According to DFT-r2SCAN, the point defect As<sub>O</sub> in monoclinic Ga<sub>2</sub>O<sub>3</sub> (at the O site with 4 Ga neighbors (average distance 2.01 Å), spin moment 1 μB in the +4 charge state and 0 μB in the +3 charge state) (remark: it has rearranged away from the named sites; one charge is never the lowest (negative U); an unsure charge correction; such energies were too low in their lab check) has a vertical emission energy for radiative electron capture at charge state +4 of 0.63 eV.
At the r2SCAN ΔSCF on r2SCAN+rVV10 geometries level, a C atom (in C4H9S; bonded to 2 H, C and S) of reacted BuSH (split into C4H9S (on Zr) and H (on O)) on OH-terminated m-ZrO<sub>2</sub>(-111) (4.5 bridging OH nm⁻²) (coverage = 0.75/nm2) (remark: not checked against measurements; other products may be lower) shows a core-level C 1s binding-energy shift (relative to C bonded to 2 H, C and S in gaseous BuSH) of -1.93 eV, an initial-state part of the C 1s shift (relative to C bonded to 2 H, C and S in gaseous BuSH) of -0.56 eV and a final-state (screening) part of the C 1s shift (relative to C bonded to 2 H, C and S in gaseous BuSH) of -1.37 eV.
According to HSE06 (relaxed in HSE06), O vacancy in amorphous In–Zn–O with a cation ratio In:Zn of 1:3 (Fermi energy at E<sub>C</sub>, chemical potential set by ½O<sub>2</sub>) (remark: a learned potential made the glass; not checked against measurements) has a standard deviation over samples of the lowest formation energy plus long-range migration barrier, charge +2 of 0.31 eV.
At the DD-r2SCAN level, the point defect Zr<sub>Hf</sub> in HfO<sub>2</sub> (Pca2<sub>1</sub>, #29) (global-minimum configuration found for each charge state) (remark: the supercell may bias an open shell's anisotropy; not checked against measurements) shows a lowest principal value of the elastic dipole tensor for q = -1, E<sub>F</sub> = E<sub>VBM</sub> (positive = expansive) of 2.4 eV, a second-largest principal value of the elastic dipole tensor P<sub>ij</sub> at q = -1 with the Fermi level at the valence band edge (positive sign for expansion) of 6.4 eV and a largest elastic dipole eigenvalue at charge -1, Fermi energy at the valence-band maximum (positive if the lattice expands) of 8.7 eV.